DFT results

## one W atom on free-standing monolayer 1H-MoS2 with one S vacancy in the upper face, at 2% biaxial tension
HSE06+rVV10 on r2SCAN+rVV10 geometries results
remark: not checked against measurements
E_b(top→bottom) through the sheet, referenced to the landing site: 1.97 eV
through-layer migration barrier for an atom landing on the lower face, relative to its landing site: 1.51 eV
E_b for penetration through the sheet, from the most stable site: 2.25 eV

## cubic InAs (F-43m), point defect Ta_{In}, Δμ_i = 0 for all elements, relative to the elemental phases
rev-vdW-DF2 with HSE06 band edges results
remark: not checked against measurements
defect formation enthalpy with the Fermi energy at midgap: 1.20 eV
most stable charge state with the Fermi level at midgap: 2 e

## reaction Mo((CH3)3CN)2(N(CH3)2)2* → Mo((CH3)3CN)2(CH3NCH2)(N(CH3)2)* + H* on Mo(111)
harmonic transition-state theory on r2SCAN+rVV10//rev-vdW-DF2 results
remark: the same calculation in rev-vdW-DF2 missed its lab check on barriers
log10 k_f(200 °C) in s⁻¹: 12.3
log10 k_f(300 °C) in s⁻¹: 12.4
log10 k_f(400 °C) in s⁻¹: 12.5
log10(k_rev/s⁻¹) at 300 °C, per site at unit coverages: 3.0
log₁₀ of the surface reaction probability per collision from the gas phase at 300 °C: 0.0

## tetragonal (P42/nmc) HfO2 with Ta on 3.12% of the cation sites and N on 1.56% of the anion sites, stress-free, one quasi-random Hf31TaO63N cell
r2SCAN+rVV10 results
remark: the tetragonal cell is distorted, and is tetragonal only on average
V/N_cation: 33.25 Å^3

## isolated neutral Ar–Kr atom pair, lowest electronic state found, relative to the separated-atom limit
scalar-relativistic Hartree-Fock results
remark: the same calculation in r2SCAN missed its lab check on noble gases' repulsion below 80 eV
potential energy of interaction with the atoms 3 Å apart: 0.292 eV
potential energy of interaction with the atoms 3.25 Å apart: 0.126 eV
potential energy of interaction with the atoms 3.5 Å apart: 0.054 eV

## Si-Si bond scission (Si cluster model: Si(SiH3)(OH)2-SiH3, etchant: 2 × HF, solvent: water), 1 M pre-complexed etchant, +3 explicit H2O, associative route, alternative to the lowest route found
ωB97M-V/C-PCM//B3LYP-D4 results
remark: this method missed its lab check
effective activation Gibbs energy at 25 °C (maximum rise above the lowest preceding minimum, reactants included): 91.4 kJ mol⁻¹

## Cu (Fm-3m), C atoms randomly occupying interstitial sites, 2.9 defects per 100 lattice sites
r2SCAN on PBEsol geometries results
approximate relative contribution of copper to the PDOS at E_F: 97 %
approximate relative contribution of carbon to the PDOS at E_F: 3 %

## pristine Ru(0001), reaction Hf(NMe2)4 → Hf(NMe2)3* + NMe2* (Hf(NMe2)4 = tetrakis(dimethylamido)hafnium) at a full inhibitor layer of HCOOH (bound by HCOOH → CHO2* + ½ H2; 7.6 per nm²), less one molecule per cell,, supercell area 1.57 nm², p_gas = 10 Pa
transition-state theory on rev-vdW-DF2//r2SCAN+rVV10 results
remark: not checked against measurements; the inhibitors move aside, over an unknown barrier; the product can fall back, so it assumes a further step that takes 1 s; with estimated vibrations
log10(r_net / s⁻¹) per site at 150 °C, competing reactions neglected: -12.5
log10(r_net / s⁻¹) per site at 250 °C, competing reactions neglected: -13.4
log10(r_net / s⁻¹) per site at 350 °C, competing reactions neglected: -14.4

## polar o-HfO2 co-doped on the cation sublattice with La (3.12%) and Ta (3.12%), no applied stress, Hf30LaTaO64 quasirandom supercell (one configuration), homogeneous reversal via polar-spacer layer interchange
DFT (PBEsol) results
remark: not checked against measurements
energy offset of the reversed-polarization state from the starting state, without dopant migration: 0.2 meV per formula unit
half of the polarisation reversal 2P_s along the c-axis: 53.4 μC cm⁻²

## reaction Ni(cyclo[CCHCHCHCH])* → Ni* + cyclo[CCHCHCHCH]* on Ni/Si-terminated NiSi(111)
optB88-vdW//rev-vdW-DF2 results
remark: the same calculation in rev-vdW-DF2 missed its lab check; the saddle is mainly another motion than the bond's breaking
activation barrier relative to the adsorbed reactant: 0.84 eV

## In2O3 in the amorphous phase, In atom (neighbours O at 2.09, 2.13, 2.21, 2.22 and 2.40 Å; H at 2.00 Å; nearest metal In at 3.35 Å; 2.0 Å from the defect) at interstitial H (charge -1; as H on metal; nearest metals In at 2.0 Å, In at 2.0 Å, In at 2.6 Å, In at 2.8 Å and In at 3.4 Å)
r2SCAN ΔSCF results
remark: not checked against measurements; a learned potential made the glass; usually not the lowest form at this charge; without the cell's charged background, about 0.2 eV higher per unit of positive charge
ΔE_B(In 3d) with respect to the pristine-film In average: -0.28 eV

## amorphous MoO3 with 4.1 OH per nm² (a model of molybdenum's native oxide), MoO2Cl2 adsorbed on a full inhibitor layer of 3-hexyne (bound by hexyne + H* → C6H11*; 2.7 per nm²), 1.46 nm² cell
r2SCAN+rVV10 results
remark: not checked against measurements; one patch of a glass that a learned potential made
adsorption energy of the intact molecule, negative when bound: -0.73 eV

## gaseous WO2H⁺, singlet, cation of: hydridodioxotungsten
ωB97X-D3(BJ) results
W–O interatomic distance (central atom to ligand): 1.659 Å
W–H distance: 1.686 Å
H–W–O interatomic angle: 96 °
O-W-O bond angle: 103 °

## reaction Al(iPr-amd)(C2H5)* → Al(C2H5)* + iPr-amd* on Al-terminated θ-CuAl2(001), iPr-amd: N,N'-diisopropylacetamidinate
rev-vdW-DF2 results
remark: this method puts whole depositions too far uphill
reaction energy at infinite separation of the adsorbed species: 0.14 eV

## previously adsorbate-free noncrystalline InGaZnO4 surface in which 3.4 oxygen atoms per nm² have been exchanged for sulfur, in-plane supercell area: 1.16 nm2
r2SCAN+rVV10 results
remark: from a provisional projection; one patch of a glass that a learned potential made
mean S-In ICOHP (added S bonded to 1 Ga and 1 In): -5.36 eV
mean S-In bond order ICOBI (added S bonded to 1 Ga and 1 In): 0.90
mean S-Ga ICOHP (added S bonded to 1 Ga and 1 In): -6.88 eV
mean S-Ga bond order ICOBI (added S bonded to 1 Ga and 1 In): 1.01

## amorphous In-Ga-Zn oxide (In:Ga:Zn = 1:1:2), In atom (bonded to 5 O; 2.89 Å from the defect) at interstitial H (charge -1; as H on metal; nearest metals In at 1.8 Å, In at 2.0 Å, In at 2.9 Å, Zn at 3.0 Å and Zn at 3.0 Å)
r2SCAN meta-GGA results
remark: not checked against measurements; a learned potential made the glass; usually not the lowest form at this charge; includes a lasting rearrangement of the glass; without the cell's charged background, about 0.2 eV higher per unit of positive charge; with the core hole its sign may differ
In 1s binding energy shift in the initial-state approximation, relative to the In mean in the pristine film: -0.15 eV
initial-state In 1s core-level binding energy shift relative to the same atom in the defect-free structure: -0.02 eV